DFT results

With DFT (r2SCAN), we obtain for Pd5Hg (space group C2/m) an electronic density of states near the Fermi level (within about 0.4 eV) of 1.212 states/eV per atom and an ω_max(Γ) of the simulation cell of 202.2 1/cm. In experiments on CaO (Fm-3m), the electronic permittivity is 3.28 (square of refractive index). In experiments on CaO (lime, Fm-3m), the refractive index is 1.838 (at 589 nm). With DFT (LDA), we obtain for zinc blende calcium oxide a mean electronic dielectric constant ε∞ of 3.364, an isotropically averaged refractive index n(λ → ∞) of 1.834 and a refractive index difference ne − no of 0.000. With DFT (r2SCAN), we obtain for CdCu2S4Ti (space group I-42m, no. 121) a wavenumber of the lowest-lying optical phonon at the Brillouin zone centre (negative if imaginary) of 62.29 1/cm. Calculations on Al2NbPt (space group P4/mmm, no. 123) with optB88-vdW yield an electronic density of states near the Fermi level (within about 0.2 eV) of 0.440 states/eV per atom and a mean Fermi velocity ⟨vF⟩ of 4.499 10⁵ m/s.